polar o-HfO<sub>2</sub> with 3.12% of the cations replaced by Ca and 1.56% of the O sites left vacant as compensation ((111) thin film, in-plane biaxial strain +3%, one Hf<sub>31</sub>CaO<sub>63</sub> quasirandom supercell, homogeneous ferroelectric switching along the Pbcm path in which O²⁻ penetrates the cation planes) was studied in HSE06 on r2SCAN+rVV10 geometries (remark: not checked against measurements), where its switching barrier equals 196.5 meV per formula unit.
[Cr(NH<sub>3</sub>)<sub>5</sub>(H<sub>2</sub>O)]3+ (solvent: water) (octahedral, spin multiplicity 4) was studied in B3LYP-D4/C-PCM with no outer waters, where its highest harmonic wavenumber equals 3796 cm-1.
Within r2SCAN+rVV10, the reaction Al(CH3)3(g) → Al(CH3)2* + CH3* (dissociative adsorption) at the two atoms of one dimer (bare Si and bare Si) on otherwise Cl-covered Si(001)-2×1 (2.36 nm² cell) is found to have a change in the cell's outward dipole (with the products adsorbed, from the surface before the step) of 0.33 e Å.
Within r2SCAN on r2SCAN+rVV10 geometries, a C atom (in C2H4O; bonded to H, O and C, and to O of the surface) of reacted MeCHO (inserted into a surface Si-O bond) on a-SiO<sub>2</sub> (4.1 OH/nm²) (surface coverage 0.69 nm⁻²) (remark: one small patch, and a learned potential made the glass; the surface is metastable, as it has a lower form; other products may be lower) is found to have a Bader charge of C (ground state) of 1.02 e, a Bader charge of C (with the core hole, counting its charge) of -0.06 e and an adsorbate's gain of Bader electrons with the core hole (which overstates the charge transfer) of 0.64.
Within r²SCAN, a suspended (110)-oriented film, 2.33 nm in thickness, of AlIr [Pm-3m] (11 monolayers) is found to have a density of states at the Fermi level of 0.216 states/(eV atom).
Within harmonic transition-state theory on RPBE//rev-vdW-DF2, the reaction Co(Me-amd)2* → Co(CH3NC(CH2)NCH3)(Me-amd)* + H* on Si-terminated CoSi2(111) (Me-amd: N,N'-dimethylacetamidinate) is found to have a log10 of the forward rate constant in s⁻¹ (200 °C) of 2.9, a log10 of the forward rate constant in s⁻¹ (300 °C) of 4.6, a log10 of the forward rate constant in s⁻¹ (400 °C) of 5.7, a log10 of the backward rate constant in s⁻¹ (300 °C, per site at unit coverages) of 5.6 and a log10 of the reaction probability per collision from the gas (300 °C) of -4.0.
Within r²SCAN, a P substitutional in diamond-cubic germanium (at the measured lattice, charge +1, atom: Ge with 1 P at 2.42 Å and 3 Ge at 2.46 to 2.47 Å, 2.4 Å from the defect) is found to have a Bader charge of Ge (ground state) of 0.16 e and a change in the Bader charge of Ge (from the perfect crystal) of 0.16 e.
A vacancy on the Si sublattice in 3C-silicon carbide (net magnetization 1 μB (q = +1), 0 μB (q = 0)) was studied in DD-r2SCAN (remark: the same atoms are lower as another defect; may be a broken-symmetry spin state; the spin is unsure), where its mass-weighted displacement ΔQ between the charge states (+1/0) equals 0.56 amu^½ Å and its largest displacement of an atom between the charge states (+1/0) equals 0.09 Å.
C6* (chain) → CCCC* + C2* on Ru(10-15) (chain-C6: a chain of bare carbon atoms) was studied in optB88-vdW//rev-vdW-DF2 (remark: the same calculation in rev-vdW-DF2 missed its lab check), where its activation barrier from the adsorbed reactant equals 0.92 eV.
CH2N adsorbed on Si-terminated C49-TiSi2(021) (axes a < c < b) was studied in RPBE//rev-vdW-DF2 (remark: the same calculation in rev-vdW-DF2 missed its lab check), where its formation energy (against CH4(g), NH3(g) and H2(g)) equals 1.52 eV.
The reaction Si-CH3 + HCl → Si-Cl + CH4 of one molecule with one Si-CH3 bond in hydrogenated amorphous SiCN with 39 atomic percent hydrogen (simulated as Si<sub>36</sub>N<sub>22</sub>C<sub>28</sub>H<sub>54</sub>) (scission of a representative 1.86 Å bond, with 2 N and 2 C around the attacked silicon and 3 H and 1 Si around the leaving carbon, whose other bonds lie 110°, 110° and 113° from it) was studied in PBE0-D3(BJ) on r2SCAN+rVV10 geometries (remark: not checked against measurements; the glass is a bond-switching model), where its energy of the molecule beside the bond before it reacts (relative to the free gas and the empty glass) equals -0.24 eV.
Within PBE0-D3(BJ)//ωB97X-D3(BJ), the gas-phase dissociative ionization e⁻ + GaMePh → GaPh⁺ + CH3 + 2 e⁻ (remark: not checked against measurements) is found to have a thermochemical threshold energy at 0 K of 8.94 eV.
A surface Al atom (bonded to 3 O, and to O of the adsorbate; 0.3 Å above the adsorbate-free surface's top heavy atom) beside intact adsorbed SiMe3(OMe) on clean α-Al<sub>2</sub>O<sub>3</sub>(0001) (surface coverage 0.73 nm⁻²) was studied in PBEsol ΔSCF on r2SCAN+rVV10 geometries (remark: its lab check passed, but had no case like this; its calibration, in a metal, may not carry over; at best metastable, as a reacted form is lower), where its core-level Al 2p3/2 binding energy (from the vacuum level of the adsorbate-free surface, calibrated to one measured line) equals 78.34 eV.
A Cu atom occupying a Ga lattice site in wurtzite gallium(III) nitride [P6<sub>3</sub>mc] (net magnetization 3 μB (q = +1), 2 μB (q = 0)) was studied in DD-r2SCAN + one-dimensional multiphonon theory with HSE06 coupling (remark: near or past the s-wave limit, so it only shows fast capture; such values missed their lab check badly, and real capture can be far faster), where its direct multiphonon capture cross-section at 300 K (hole capture at charge 0) equals 6.8e-15 cm².
Within r2SCAN-D4//ωB97X-D3(BJ), gas-phase negative ion formation via e⁻ + ZrHF<sub>3</sub> → ZrHF<sub>2</sub>⁻ + F (remark: not checked against measurements) is found to have a thermochemical threshold energy at 0 K of 5.98 eV.
Within scalar-relativistic CCSD(T), a pair of neutral F and Kr atoms in vacuum (lowest-lying state found, measured from the free-atom dissociation limit) (remark: not checked against measurements) is found to have an interaction energy (1 Å apart) of 49.10 eV, an interaction energy (1.1 Å apart) of 30.23 eV, an interaction energy (1.2 Å apart) of 19.14 eV, an interaction energy (1.3 Å apart) of 12.42 eV, an interaction energy (1.4 Å apart) of 8.164 eV and an interaction energy (1.5 Å apart) of 5.347 eV.